Ca2SnZrO6 (Fm-3m) by PBE → volume 13.8 Å³ per atom